DFT results

α-AlF3(01-12) with a single AlF3 ad-unit, reaction Al(TMEDA)* + 3 F* → AlF3(TMEDA)(g) (TMEDA = tetramethylethylenediamine) at the added Al atom (originally bonded to 5 F), 1.92 nm² supercell | HSE06-D3(BJ)//r2SCAN+rVV10 (remark: not checked against measurements) | etch product desorption energy: 3.71 eV
(0001) surface of fluorinated α-Al2O3, 15.3 F atoms/nm², reaction Al(HCOO)3* → Al vacancy + Al(HCOO)3(g) at a top Al atom (originally bonded to 3 O and 3 F), 1.37 nm² supercell | r2SCAN+rVV10 (remark: not checked against measurements) | etch product desorption energy: 3.16 eV
Cl-covered monoclinic HfO2(-111), 9.2 Cl atoms/nm², reaction Hf(OiPr)* + 3 Cl* → Hf vacancy + HfCl3(OiPr)(g) at a top Hf atom (originally bonded to 4 O and 3 Cl), 1.31 nm² supercell | rev-vdW-DF2//r2SCAN+rVV10 (remark: not checked against measurements; a state may be metastable; includes the strain of a crowded layer; may include a rearrangement of the surface) | etch product desorption energy: 1.47 eV
β-ZrF4(100) with one ZrF4 adunit, reaction Zr(CH3)* + 3 F* → ZrF3(CH3)(g) at the added Zr atom (originally bonded to 6 F), 1.54 nm² supercell | RPBE//r2SCAN+rVV10 (remark: not checked against measurements) | etch product desorption energy: -0.28 eV